Simulation summary

When S2SeTe2Zn5 in R3m, rhombohedral is calculated with AM05, the electron effective mass is 0.11 electron masses.
We ran WC on InAlS2 in P-1 (remark: doubtful: the gap is so narrow that the bands may be inverted) and found that its electron effective mass is 0.19 electron masses.
We ran DFT (LDA) on AlBiF6 in R-3, rhombohedral (remark: doubtful) and found that its electron effective mass is 0.94 electron masses.
When CaCl4Na2 in Cmmm, orthorhombic is calculated with DFT-r2SCAN, the electron effective mass is 0.44 electron masses.